First-principles data

At the HSEsol level, Ag₂Cs₃Cl₃IBr [I-4m2] (remark: doubtful: it includes the strain energy of another functional's geometry) shows an E_mix (ref. Cs₃Ag₂Cl₃Br₂ and Cs₃Ag₂Cl₃I₂, both I4/mmm) of -1.855 meV atom⁻¹.